Computed values

Calculations on As on N's site in β-Si3N4 (space group P63/m) (charge +1, spin 1/2, on the N site with 3 Si at a mean 1.73 Å, about C3h symmetry) with DD-PBE0 on HSE06 geometries (remark: this charge is never the stable one) yield a total spin-up minus spin-down population of the As atoms of 0.61 electrons, a total spin-up minus spin-down population of the N atoms of 0.34 electrons and a total spin-up minus spin-down population of the Si atoms of 0.05 electrons.
With DD-PBE0 on HSE06 geometries, we obtain for a nitrogen–arsenic defect pair (N_i–As_Si) in 4H-SiC (polytype 4H, quasicubic (k) site of the Si sublattice, defect charge +1, total spin 1/2, local symmetry ≈ C1) a total spin-up minus spin-down population of the As atoms of 0.00 electrons, a total spin-up minus spin-down population of the C atoms of 0.81 electrons, a total spin-up minus spin-down population of the N atoms of 0.08 electrons and a total spin-up minus spin-down population of the Si atoms of 0.10 electrons.
With DD-PBE0 on HSE06 geometries, we obtain for a zinc–arsenic defect pair (ZnSi–AsSi) in diamond cubic Si (spin-1/2 center with charge 0, near-Cs symmetry) a total spin-up minus spin-down population of the As atoms of 0.01 electrons, a total spin-up minus spin-down population of the Si atoms of 0.89 electrons and a total spin-up minus spin-down population of the Zn atoms of 0.11 electrons.
Calculations on substitutional arsenic on the hafnium site (AsHf) in baddeleyite-type HfO2 (0 charge state, S = 1/2, symmetry close to C1) with HSE (remark: this charge is never the stable one) yield a total spin-up minus spin-down population of the As atoms of 0.34 electrons, a total spin-up minus spin-down population of the Hf atoms of 0.02 electrons and a total spin-up minus spin-down population of the O atoms of 0.64 electrons.
With HSE, we obtain for a vacancy–nitrogen defect pair (VGa–NAs) in zinc blende GaAs (space group F-43m) (defect charge -1, total spin 1, approximate point group Cs) a total spin-up minus spin-down population of the As atoms of 1.70 electrons, a total spin-up minus spin-down population of the Ga atoms of 0.29 electrons and a total spin-up minus spin-down population of the N atoms of 0.01 electrons.
Calculations on a vacancy–arsenic defect pair (VN–AsN) in wurtzite GaN (space group P63mc) (spin-1/2 center with charge 0, near-Cs symmetry) with HSE yield a total spin-up minus spin-down population of the As atoms of 0.00 electrons, a total spin-up minus spin-down population of the Ga atoms of 0.64 electrons and a total spin-up minus spin-down population of the N atoms of 0.36 electrons.
Calculations on a nitrogen–arsenic defect pair (NO–AsSi) in low quartz (SiO2) (-1 charge state, S = 1/2, symmetry close to C1) with DD-PBE0 on HSE06 geometries (remark: this charge is never the stable one) yield a total spin-up minus spin-down population of the As atoms of 0.39 electrons, a total spin-up minus spin-down population of the N atoms of 0.09 electrons, a total spin-up minus spin-down population of the O atoms of 0.51 electrons and a total spin-up minus spin-down population of the Si atoms of 0.01 electrons.
With r2SCAN on HSE06 geometries, we obtain for substitutional arsenic on the oxygen site (AsO) in β-Ga2O3 (space group C2/m) (net charge 0, electron spin 1/2, host O site with 3 bonds to Ga averaging 1.91 Å, symmetry close to Cs) (remark: this charge is never the stable one) a total spin-up minus spin-down population of the As atoms of 0.59 electrons, a total spin-up minus spin-down population of the Ga atoms of 0.10 electrons and a total spin-up minus spin-down population of the O atoms of 0.32 electrons.
With HSE, we obtain for As on C's site in C (space group Fd-3m) (charge 0, spin 1/2, about C3v symmetry) (remark: the cell is far too small for this state) a total spin-up minus spin-down population of the As atoms of 0.08 electrons and a total spin-up minus spin-down population of the C atoms of 0.92 electrons.
With PBEsol on HSE06 geometries, we obtain for substitutional arsenic on the oxygen site (AsO) in baddeleyite (ZrO2) (charge state 0, total spin 1/2, O site with CN = 3 (avg. O–Zr 2.09 Å), point group ≈ C1) (remark: this charge is never the stable one) a total spin-up minus spin-down population of the As atoms of 0.50 electrons, a total spin-up minus spin-down population of the O atoms of 0.35 electrons and a total spin-up minus spin-down population of the Zr atoms of 0.15 electrons.